Calculated properties

GGA-PBEsol run on Li, (110) film, about 11 Å thick, with Mg for the outermost Li finished: mean NN distance = 3.022 Å, thickness between the outermost atoms = 9.041 Å, nearest-neighbor distance between a substituted site and the rest of the film = 3.012 Å
GGA-PBE run on Y4C4IBr3, sheet finished: mean NN distance = 2.202 Å, thickness between the outermost atoms = 6.879 Å, length of lattice vector a = 3.825 Å, b = 7.097 Å, average distance between Br and its 3 nearest neighbours = 2.954 Å, average distance between I and its 3 nearest neighbours = 3.145 Å